Simulation summary

compound & space group & theory & result \\
\hline
Ta6MoMn5 & Cmmm & r2SCAN meta-GGA & distance between the nearest tantalum and manganese atoms 2.62 Å; distance between the nearest tantalum and molybdenum atoms 2.68 Å \\
Ra3GaN3 & P63/m & r²SCAN+rVV10 & distance between the nearest gallium and nitrogen atoms 1.90 Å; distance between the nearest radium and nitrogen atoms 2.76 Å \\